Simulation summary

Within HSE06, a Ga atom (bonded to 3 O at 1.78 to 1.89 Å and 1 N at 1.96 Å; bonded to the added N; 4.2 Å into the amorphous InGaZnO4 from the interface) at an O vacancy with added N (charge +4; spin moment 1 μB; 3.4 Å into the amorphous InGaZnO4 from the interface) in a stack of all-amorphous Al₂O₃-on-InGaZnO₄ stack (remark: one small model of the interface; includes a wider rearrangement of the stack; an unsure alignment; atoms move off their sites; the defect has rebonded away from its first site) is found to have an IAO-derived net atomic charge q(Ga) in the ground state of 0.98 e.
A Ga atom (bonded to 1 F at 1.79 Å, 1 O at 1.89 Å and 2 As at 2.45 to 2.54 Å; bonded to the added F; 0.6 Å into the In0.5Ga0.5As from the interface) at a Ga dangling bond (backed by two As and one O) with added F (charge 0; 0.1 Å into the In0.5Ga0.5As from the interface) in a stack of Al₂O₃/cation-terminated In₀.₅Ga₀.₅As(001) was studied in HSE06 (remark: one small model of the interface; the alloy is an ordered stand-in), where its IAO-derived net atomic charge q(Ga) in the ground state equals 0.77 e.
A Ga atom (bonded to 4 O at 1.83 to 1.90 Å; 2.4 Å from the defect's centre; 6.0 Å into the amorphous InGaZnO4 from the other interface) at an O vacancy with added H (charge +3; 6.3 Å into the amorphous InGaZnO4 from the interface) in a stack of amorphous SiO2 on amorphous InGaZnO4 was studied in HSE06 (remark: one small model of the interface; includes a wider rearrangement of the stack; an unsure alignment; atoms move off their sites; the passivant doesn't stay bonded at the defect), where its IAO-derived net atomic charge q(Ga) in the ground state equals 1.04 e.
Within HSE06, a Ga atom (bonded to 2 N at 1.92 to 1.95 Å and 2 O at 1.93 to 1.97 Å; 1.8 Å from the defect's centre; 0.9 Å into the GaN from the interface at the Ga face (0001) of GaN) at an N vacancy (charge +3; 1.5 Å into the GaN from the interface at the Ga face (0001) of GaN) in a stack of Al2O3 on GaN(0001) (remark: one small model of the interface; the glass has partly ordered; includes a wider rearrangement of the stack; atoms move off their sites) is found to have an IAO-derived net atomic charge q(Ga) in the ground state of 1.00 e.